Simulation summary

According to Boltzmann transport with scattering in proportion to the density of states (r²SCAN's bands fitted to HSE06's, with spin-orbit coupling), tungsten disilicide (WSi₂) in C222 (temperature: 600, bands: hse06) has a Seebeck coefficient α (no doping, 600 K, 1/τ ∝ DOS) of -33 μV/K.